Computed values

Formula, Symmetry, Method, Volume [Å³/atom]
CsLiCaF4, P4/mmm, rVV10, 19.9